When the ligand transfer F* + HCl → Cl* + HF, which hands Cl to a top Y atom (originally bonded to 8 F) on YF3(010) (1.66 nm^2 surface supercell) is calculated with r2SCAN+rVV10, the r(Cl–Y) for the newly formed bond, product is 2.74 Å.